MgAl2O4 (space group Cmcm) by HSE06+BSE -> BSE refractive index at 589 nm 1.799; vs expt.: MgAl2O4 (spinel, Fd-3m): refractive index = 1.727 (mean index)
triclinic AuO$_6$Sc$_3$(1 0 0) surface (space group P$\bar{1}$), slab thickness = 12.7 Å by MS-B86bl -> theoretical E$_g$ (direct) 2.487 eV